First-principles data

With rev-vdW-DF2, we obtain for adsorbed MoCl4 + adsorbed Si → adsorbed MoCl3 + adsorbed SiCl on Si-terminated tetragonal MoSi2(112) (remark: the surface itself rearranges) a molybdenum-chlorine distance in the activated complex (bond being broken) of 2.76 angstrom, a d_TS(Cl-Si), forming bond of 2.32 angstrom, a magnitude of the imaginary frequency at the transition state in the rigid-slab approximation of 71 cm⁻¹, a transition-state net Bader charge of the adsorbate of -0.95 e and a ZPE correction to the forward barrier of 0.00 eV.
Calculations on the elementary step MoO(CH3)Cl2* + * → MoO(CH3)Cl* + Cl* on Mo(110) with rev-vdW-DF2 yield a molybdenum-chlorine distance in the activated complex (bond being broken) of 3.40 angstrom, a magnitude of the imaginary frequency at the transition state in the rigid-slab approximation of 63 cm⁻¹, a transition-state net Bader charge of the adsorbate of -1.65 e and a ZPE correction to the forward barrier of -0.02 eV.
With rev-vdW-DF2, we obtain for the reaction MoCl* + H* → Mo* + HCl* on Mo/N-terminated β-Mo2N(001) a molybdenum-chlorine distance in the activated complex (bond being broken) of 3.71 angstrom, a d_TS(Cl-H), forming bond of 1.42 angstrom, a magnitude of the imaginary frequency at the transition state in the rigid-slab approximation of 159 cm⁻¹, a transition-state net Bader charge of the adsorbate of 0.15 e and a ZPE correction to the forward barrier of 0.01 eV.